According to mBEEF, vanadium-site antimony (Sb(V)) in Mn1 Mo1 V1 W1 (space group F-43m) (site fraction 1/8) (remark: doubtful: the moment doesn't fit the electron count, so bands are partly filled on this k-mesh) has a calculated energy of the lowest unoccupied state relative to the highest occupied state of 0.000 eV.
At the HSE06 level, neutral interstitial nitrogen (N(i)) in Ga1 N8 Sc5 Y2 (space group C222) (supercell of 32 atoms) shows a calculated energy of the lowest unoccupied state relative to the highest occupied state of 1.044 eV, a cell spin magnetic moment of 1 μB and a largest local spin magnetic moment μ_spin of 0.300 μB.
At the optB86b-vdW level, PtPdTe2Se2 (space group Pc) shows a calculated energy of the lowest unoccupied state relative to the highest occupied state of 0.000 eV.
At the PBEsol level, magnesium-site indium (InMg) in As4 Mg1 Sn2 Zn1 (space group I-4) (site fraction 1/5) shows a calculated energy of the lowest unoccupied state relative to the highest occupied state of 0.000 eV.
At the HSE06 level, oxygen-site fluorine (FO) (site 1 of 2) in Na5 O6 Pu1 (space group C2/m) (site fraction 1/18) shows a calculated energy of the lowest unoccupied state relative to the highest occupied state of 2.739 eV, a cell spin magnetic moment of 4 μB and a largest local spin magnetic moment μ_spin of 2.093 μB.
According to LDA, neutral antisite gallium on the phosphorus sublattice (GaP) (next to 2 Ga and 2 In) in Ga1 In5 P2 Sb4 (space group Pmm2) (supercell of 24 atoms) has a calculated energy of the lowest unoccupied state relative to the highest occupied state of 0.000 eV.
At the optB88-vdW level, selenium-site phosphorus (PSe) (site 3 of 3) in Hf2 S1 Se5 Sn1 (space group Cm) (site fraction 1/30) shows a calculated energy of the lowest unoccupied state relative to the highest occupied state of 0.000 eV.
According to r2SCAN+rVV10, Ga8 N1 P7 (space group R3) has a calculated energy of the lowest unoccupied state relative to the highest occupied state of 0.156 eV.